* As1 Nb2 P3 Ta2 (Cm): PBE Voigt–Reuss–Hill shear modulus 106.5 GPa, Hill-averaged Young's modulus 269.0 GPa, Hill-averaged Poisson ratio 0.263
* monoclinic gallium oxide: PBE E_f -1.84 eV per atom; vs measured: formation enthalpy -1089 kJ/mol, or -2.257 eV/atom (298.15 K)
* GaAl2B2N5 (R3m), C substituting for N (site 3 of 5), 6.67% C: PBE lattice parameter a 2.948 Å, c-axis lattice parameter 36.31 Å, mean separation between the doped site and its nearest neighbour (NN) 1.530 Å, volumetric strain based on volume per atom 1.178 %
* Mo1 Se6 Te2 W3 (P3m1), Sb incorporated on the Se sublattice (site 1 of 6), substitution level 1/18: PBE+D3(BJ) theoretical HOMO-LUMO gap 0.000 eV